First-principles data

Crystal & Symmetry & Method & Average nearest-neighbor distance at the 4-coordinate Zr site [angstrom] \\
\hline
monoclinic ZrSi$_3$Ge$_4$ & Cm & r²SCAN & 2.835 \\